rev-vdW-DF2 run on reaction Ru(C6H6)(chd)* → Ru(cyclo[CH2CHCHCHCHCH])(C6H6)* + H* on Al-terminated RuAl(100) precovered with 22.3 Ru per nm², 1.61 nm² cell, chd: 1,3-cyclohexadiene (remark: this method missed its lab check on clean surfaces' barriers; the barrier may be far too high, as the path may not begin at the reactant's lowest pose; the saddle has no imaginary mode on a rigid slab; the program warned about an electronic state; the search may have missed a lower arrangement of the layer; DFT didn't follow the whole path) finished: energy of the transition state relative to the gas-phase reactant = -5.42 eV